DFT results

compound & space group & system & theory & result & experiment \\
\hline
monoclinic Li$_3$C$_2$I & Cm, no. 8 & - & r²SCAN & density 2.48 g/cm³; cohesive energy 3.99 eV/atom & - \\
cubic ScPtAs & F$\bar{4}$3m, no. 216 & - & r2SCAN+rVV10 & density 9.17 g/cm³; cohesive energy 5.70 eV/atom; states at Fermi level 0.00 per eV per atom & - \\
orthorhombic LiZn$_2$CoMn$_2$O$_8$ & C222$_1$, no. 20 & - & r2SCAN+U & density 5.31 g/cm³; energy above competing phases 3 meV/atom & - \\
α-quartz germanium oxide & - & no spin & r²SCAN & density 4.26 g/cm³; cohesive energy 4.95 eV/atom & GeO2 (hexagonal, P3121): cohesive energy 4.9094 eV per atom (0 K); GeO2 (hexagonal, α-quartz type, P3121): density 4.228 g/cm³ \\
Gd2TaO5 & P21/c & - & r²SCAN & density 9.55 g/cm³; energy above competing phases 139 meV/atom; cohesive energy 7.16 eV/atom & - \\
triclinic Ta$_{21}$Os$_8$C$_{18}$ & P$\bar{1}$, no. 2 & no spin & r²SCAN & density 16.06 g/cm³; cohesive energy 8.38 eV/atom; states at Fermi level 0.402 per eV per atom & - \\
Mn4GeSe2 & C2/m & - & r²SCAN & density 4.59 g/cm³; energy above competing phases 158 meV/atom; cohesive energy 3.58 eV/atom & - \\
B2O2S & P63/m & - & r2SCAN+rVV10 & density 1.85 g/cm³; energy above competing phases 53 meV/atom; cohesive energy 6.10 eV/atom & - \\
monoclinic Tl$_4$O(CO$_3$) & P2$_1$, no. 4 & - & r²SCAN & density 7.79 g/cm³; energy above competing phases 48 meV/atom; cohesive energy 4.03 eV/atom & - \\
BaCuFeF6 & P21/c & - & r2SCAN+U & density 4.76 g/cm³; energy above competing phases 78 meV/atom & - \\
rhombohedral NiAl$_3$Ge$_3$ & R$\bar{3}$m, no. 166 & - & r²SCAN & density 4.45 g/cm³; energy above competing phases 73 meV/atom; cohesive energy 4.03 eV/atom; states at Fermi level 0.39 per eV per atom & - \\
half-Heusler MgCuSb & - & - & GGA-PBEsol & density 5.95 g/cm³; energy above competing phases -75 meV/atom; states at Fermi level 0.14 per eV per atom & - \\
trigonal Sc$_3$N & P$\bar{3}$m1, no. 164 & - & r²SCAN & density 3.40 g/cm³; cohesive energy 5.28 eV/atom; states at Fermi level 0.442 per eV per atom & - \\
Li3O & P4/nmm & - & r²SCAN & density 1.38 g/cm³; energy above competing phases 22 meV/atom; cohesive energy 3.36 eV/atom; states at Fermi level 0.13 per eV per atom & - \\
orthorhombic BiCuNi$_2$O$_6$ & Pnnm, no. 58 & - & r2SCAN+U+rVV10 & density 7.40 g/cm³; energy above competing phases 21 meV/atom & - \\
ScGeNbO6 & P-1 & - & r²SCAN & density 5.28 g/cm³; energy above competing phases 37 meV/atom; cohesive energy 6.30 eV/atom & - \\